Calculated properties

When a Zn atom (bonded to 3 O and 1 H; to 4 O without the defect; 1.79 Å from the defect) at an O vacancy holding one H (charge +1; as H on metal; the missing O was bonded to 1 Ga and 2 Zn; nearest metals Ga at 1.9 Å, Zn at 2.0 Å, Zn at 2.6 Å, Zn at 2.8 Å and Zn at 2.9 Å) in amorphous gallium zinc oxide with an atomic Ga:Zn ratio of 1:5 is calculated with r2SCAN meta-GGA (remark: such values missed their lab check; a learned potential made the glass; includes a lasting rearrangement of the glass), the quadrupole coupling C_Q of ⁶⁷Zn is 22.2 MHz and the field-gradient asymmetry η is 0.56.
When the TiF2Cl + Cl⁻ channel of DEA to gaseous TiF2Cl2 is calculated with CCSD(T)//ωB97X-D3(BJ) (remark: not checked against measurements; some of this molecule's thresholds have a large triples correction), the thermochemical threshold energy at 0 K is 0.47 eV.
We ran DFT (PBEsol) on manganese-doped HfO2, monoclinic P21/c polymorph, 9.38% cation-site substitution, 4.69% of O sites vacant as compensation (fully relaxed, single Hf29Mn3O61 SQS) (remark: not checked against measurements) and found that its shortest edge of the pseudocubic cell is 5.115 Å, its middle edge of the pseudocubic cell is 5.135 Å and its longest edge of the pseudocubic cell is 5.282 Å.
When rhodium on the aluminum sublattice at the γus configuration for (111) slip by 1/6[11-2] in aluminum [Fm-3m] is calculated with r2SCAN meta-GGA, the distance from Rh to its nearest atom (on the site nearest the fault plane) is 2.638 Å, the distance from Rh to its nearest atom (far from the fault) is 2.753 Å and the relaxation volume (far from the fault) is -6.7 Å³.
When an O atom (bonded to 4 In at 2.07 to 2.43 Å) in amorphous indium gallium oxide with an atomic In:Ga ratio of 3:1 (quenched structure 3, no defects) is calculated with r2SCAN with semicore states (remark: such values missed their lab check; a learned potential made the glass), the quadrupole coupling C_Q of ¹⁷O is -2.44 MHz.
We ran rev-vdW-DF2 on the sublimation 1/2 Zr2(acac)2(OiPr)6(s) → ZrC14H28O5(g) (crystal of discrete molecules packed in P-1, 1 f.u. in the primitive cell) (remark: this method missed its lab check on differences between like compounds; the volume may be wrong, to judge by measurements; this functional's sublimation energies depend on the pseudopotentials) and found that its static sublimation energy (no vibrations) is 174.5 kJ/mol and its sublimation enthalpy at 298 K is 171.0 kJ/mol.
We ran RPBE + Boltzmann transport with electron-phonon scattering on rock-salt NbC [Fm-3m] (remark: the same calculation in r2SCAN missed its lab check) and found that its phonon-limited resistivity at 295 K is 22.4 μΩ cm and its electron mean free path at 295 K, as ρλ over the phonon-limited resistivity is 3.23 nm.
When the gas-phase reaction Al(N(CH3)2)2(dmap) → AlH(N(CH3)2)(dmap) + CH3NCH2 (dmap: 1-dimethylamino-2-propoxide) is calculated with ωB97M-V//PBE0-D3(BJ) (remark: this method missed its lab check on main-group barriers), the activation enthalpy at 298 K (one step) is 212.4 kJ/mol.
We ran harmonic transition-state theory on RPBE//rev-vdW-DF2 on the reaction MoH2(EtCp)2* → MoH2(cyclo[C(CHCH3)CHCHCHCH])(EtCp)* + H* on Mo(110) (remark: it probably has a faster way to split) and found that its log10 of the forward rate constant in s⁻¹ (200 °C) is 8.8, its log10 of the forward rate constant in s⁻¹ (300 °C) is 9.5, its log10 of the forward rate constant in s⁻¹ (400 °C) is 10.0, its log10 of the backward rate constant in s⁻¹ (300 °C, per site at unit coverages) is 6.8 and its log10 of the reaction probability per collision from the gas (300 °C) is 0.0.
We ran HSE06 hybrid DFT on Hf0.5Zr0.5O2 (polar orthorhombic, Pca2_1) co-doped with Al on 3.12% and Sc on 3.12% of cation sites, with charge-compensating vacancies on 1.56% of the O sublattice (fully relaxed, single Hf15Zr15AlScO63 SQS) and found that its mean static permittivity (at fixed strain) is 23.1, its static permittivity along the long axis a (at fixed strain) is 19.1, its static permittivity along b (at fixed strain) is 24.4 and its static permittivity along the polar axis c (at fixed strain) is 25.6.
We ran optB88-vdW//r2SCAN+rVV10 on the reaction [C2H5O]* + Hf(NMe2)4 → NMe2* + [C2H5O]Hf(NMe2)3 (Hf(NMe2)4 = tetrakis(dimethylamido)hafnium) at a full inhibitor layer of ethanol (bound by EtOH → C2H5O* + ½ H2; 5.4 per nm²), less one molecule per cell, on bare cobalt(0001) (1.47 nm² supercell) (remark: not checked against measurements; the reference layer relaxed to a lower form) and found that its reaction energy (from the separated reactants to the separated products) is -0.13 eV.
We ran r2SCAN meta-GGA on iridium [Fm-3m] and found that its volume is 14.3 Å³ per atom.
When the gas-phase reaction SiH3F → SiH2F + H is calculated with a collision-limit estimate on ωB97M-V//PBE0-D3(BJ) with Lindemann falloff (remark: not checked against measurements), the log10 of an upper bound on the rate constant in s⁻¹ (300 °C, in 100 Pa of N2) is -21.9.
We ran LAK on r2SCAN geometries on an O atom (bonded to 2 In, 1 Ga and 1 Zn; 3.26 Å from the defect) at an O vacancy holding one H (charge +1; as H on metal; the missing O was bonded to 4 In; nearest metals In at 2.1 Å, In at 2.3 Å, In at 2.3 Å, In at 2.5 Å and Ga at 3.5 Å) in amorphous indium gallium zinc oxide with an atomic ratio of In:Ga:Zn = 3:1:2 (remark: such values missed their lab check; a learned potential made the glass) and found that its quadrupole coupling C_Q of ¹⁷O is 2.91 MHz.
When an O vacancy near the interface of amorphous HfO2 on amorphous Al2O3 (5.0 Å into the amorphous Al2O3 from interface 1, total charge +1, reaction: H in the O vacancy → the vacancy + H on a nearby anion) is calculated with r2SCAN + transition-state theory with a kT/h prefactor (remark: one path at one site in one model; not checked against measurements), the log10 of the zero-point-corrected forward rate per second (at 125 °C) is -24.2 and the log10 of the zero-point-corrected forward rate per second (at 400 °C) is -8.8.
We ran ωB97M-V//ωB97X-D3(BJ) on the gas-phase dissociative ionization e⁻ + C5F12 → CF3CFCF2CF2CF3⁺ (rearranged) + F + 2 e⁻ (parent molecule: perfluoropentane) and found that its thermochemical threshold energy at 0 K is 14.08 eV.